spinel Ni$_{2}$GeO$_{4}$, B-for-Ge substitution, 1-in-4 replacement by PBEsol (remark: doubtful: the moment doesn't fit the electron count, so bands are partly filled on this k-mesh) -> total spin magnetic moment of the cell 16.2 μ_B, highest spin moment of any atom 1.579 μ_B
(100) orthorhombic Zr$_{2}$Al$_{3}$ surface [Fdd2], 9.6 Å thin film by r2SCAN -> average nearest-neighbor distance ⟨d$_{NN}$⟩ 2.727 angstrom, vertical distance between the film's topmost and bottommost nuclei 8.490 angstrom, shortest interatomic distance 2.627 angstrom